First-principles data

| Compound | Space group | System | Theory | Remark | Result | expt. |
|---|---|---|---|---|---|---|
| CaLaY2Te4 | P2/m | - | BEEF-vdW | - | DOS near EF (about ±0.2 eV) 0.602 states/eV per atom | - |
| Fe6Si | R-3m | non-spin-polarized | optPBE-vdW | - | DOS near EF (about ±0.2 eV) 2.790 states/eV per atom; relative energy vs. the run started from ferromagnetic order 375.7 meV per Fe atom | - |
| Cd3MnS3Se | P4/mmm | - | LDA+SOC | not the ground state | DOS near EF (about ±0.2 eV) 0.113 states/eV per atom; highest spin magnetic moment among all atomic sites 4.286 Bohr magnetons; maximum absolute site-resolved orbital moment m_orb 0.004 Bohr magnetons | - |
| L12 TiIr3 | - | external pressure of 8 GPa | AM05 | - | DOS near EF (about ±0.2 eV) 0.667 states/eV per atom; average band velocity magnitude at EF 4.943 10⁵ m/s | - |
| YNiSn2 | Cmcm | - | DFT (r2SCAN) | - | DOS near EF (about ±0.2 eV) 0.387 states/eV per atom | - |
| RuCoCuAl | P4mm | - | rMS-RPBEl | - | DOS near EF (about ±0.2 eV) 0.902 states/eV per atom; average band velocity magnitude at EF 2.894 10⁵ m/s; spin polarisation in the vicinity of the Fermi level -44.33 %; highest spin magnetic moment among all atomic sites 1.239 Bohr magnetons | - |
| AgF2 (silver difluoride) | Cmce | - | DFT-LDA | - | DOS near EF (about ±0.2 eV) 0.587 states/eV per atom | - |
| Ag4Sn | R-3m | - | DFT (PBEsol) | - | DOS near EF (about ±0.2 eV) 0.271 states/eV per atom | - |
| CrCo2Te4 | C2/m | - | BLYP | - | DOS near EF (about ±0.2 eV) 0.661 states/eV per atom; spin polarisation in the vicinity of the Fermi level 7.73 %; highest spin magnetic moment among all atomic sites 2.782 Bohr magnetons | - |
| W2Ir3Zn | P4/mmm | - | DFT-LDA | - | DOS near EF (about ±0.2 eV) 0.459 states/eV per atom | - |
| ThCr2Si2-type NpCo2Si2 | - | - | HSE12 | not the ground state | DOS near EF (about ±0.2 eV) 0.257 states/eV per atom; spin polarisation in the vicinity of the Fermi level 44.65 %; highest spin magnetic moment among all atomic sites 3.179 Bohr magnetons | - |
| Fe3Al2Ga | P-3m1 | - | DFT (PBEsol) | - | DOS near EF (about ±0.2 eV) 1.094 states/eV per atom; spin polarisation in the vicinity of the Fermi level -72.04 %; highest spin magnetic moment among all atomic sites 0.784 Bohr magnetons; magnetocrystalline anisotropy energy (positive for an easy axis) 0.008 meV per atom; magnetocrystalline anisotropy energy density (positive for an easy axis) 0.112 MJ/m³; orbital part of the moment on the most strongly magnetic element 0.042 Bohr magnetons | - |
| Sc2HfNiCu2Al3 | Amm2 | (001) plane strained biaxially by +2.4% | MS-PBEl | - | DOS near EF (about ±0.2 eV) 0.624 states/eV per atom | - |
| Ca3Hg2AsP3 | Cm | - | DFT-LDA | - | DOS near EF (about ±0.2 eV) 0.101 states/eV per atom | - |
| Hf4MoWPb2 | P4/mmm | (100) plane strained biaxially by +3% | LAK | - | DOS near EF (about ±0.2 eV) 0.433 states/eV per atom | - |
| AgCu4PdSn2 | Pmm2 | - | DFT (r2SCAN) | - | DOS near EF (about ±0.2 eV) 0.294 states/eV per atom | - |
| CaIn2Pb | P4/mmm | - | DFT (r2SCAN) | - | DOS near EF (about ±0.2 eV) 0.413 states/eV per atom; average band velocity magnitude at EF 8.446 10⁵ m/s; Voigt–Reuss–Hill shear modulus 17.92 GPa; Young's modulus (Voigt–Reuss–Hill average) 47.15 GPa; elastic stiffness c11 63.78 GPa; elastic stiffness c12 31.41 GPa | - |
| Ir2Ga2Sn | P-3m1 | - | DFT-LDA | - | DOS near EF (about ±0.2 eV) 0.511 states/eV per atom | - |
| Co3BSn | Pm-3m | [001], [110] shear strain component = +0.75% | v2-sregTM | - | DOS near EF (about ±0.2 eV) 0.702 states/eV per atom | - |
| AuSO4 (gold(II) sulfate) | I-4 | - | DFT (PBEsol) | doubtful: a missing or small moment may come from starting with too little spin, or none | DOS near EF (about ±0.2 eV) 0.686 states/eV per atom | - |
| Hf2Co2Au | P4/mbm | - | AM05 | - | DOS near EF (about ±0.2 eV) 0.967 states/eV per atom | - |
| HfTi2S6 | C2/m | - | DFT (PBEsol) | - | DOS near EF (about ±0.2 eV) 0.167 states/eV per atom | - |
| RuAgPtNiAl4 | Pmmm | - | HSE12s | - | DOS near EF (about ±0.2 eV) 0.206 states/eV per atom | - |
| D019 WCo3 | P63/mmc | +2.4% biaxial strain in the (0001) plane | DFT (r2SCAN) | - | DOS near EF (about ±0.2 eV) 0.609 states/eV per atom; spin polarisation in the vicinity of the Fermi level 22.67 %; highest spin magnetic moment among all atomic sites 0.736 Bohr magnetons | - |
| 1T-Nb2CS2 | P-3m1 | external pressure of 1 GPa | optB86b-vdW | - | DOS near EF (about ±0.2 eV) 0.294 states/eV per atom | - |
| D023 MnPd3 | - | (001) plane strained biaxially by -3% | DFT (r2SCAN) | - | DOS near EF (about ±0.2 eV) 0.658 states/eV per atom; spin polarisation in the vicinity of the Fermi level -23.21 %; highest spin magnetic moment among all atomic sites 4.170 Bohr magnetons; energy relative to the unstrained structure 13.31 meV per atom; mean in-plane stress (negative in compression) -5.515 GPa | unstrained MnPd3 (tetragonal, I4/mmm): ordered moment = 4.1 μB (for Mn, 77 K) |
| GeSi7 | R-3m | +2.4% biaxial strain in the (0001) plane | hybrid DFT (HSE06) | - | DOS near EF (about ±0.2 eV) 0.381 states/eV per atom; energy relative to the unstrained structure 12.10 meV per atom; mean in-plane stress (negative in compression) 3.411 GPa | - |
| Ti4NiAg | P4/mmm | -1% biaxial strain in the (110) plane | DFT-LDA | - | DOS near EF (about ±0.2 eV) 0.686 states/eV per atom | - |
| In3SnBi | P21/m | - | DFT-LDA | doubtful | DOS near EF (about ±0.2 eV) 0.386 states/eV per atom | - |
| LaZn3Al | I4mm | external pressure of 8 GPa | OFR2 | - | DOS near EF (about ±0.2 eV) 0.412 states/eV per atom | - |
| MnIrCoGe | F-43m | - | DFT (r2SCAN) | - | DOS near EF (about ±0.2 eV) 0.248 states/eV per atom; average band velocity magnitude at EF 6.340 10⁵ m/s; spin polarisation in the vicinity of the Fermi level 82.32 %; Voigt–Reuss–Hill shear modulus 79.38 GPa; Young's modulus (Voigt–Reuss–Hill average) 212.1 GPa; elastic stiffness c11 278.3 GPa | - |
| Sc3GeN | Pm-3m | external pressure of 12 GPa | DFT-LDA | - | DOS near EF (about ±0.2 eV) 0.486 states/eV per atom | - |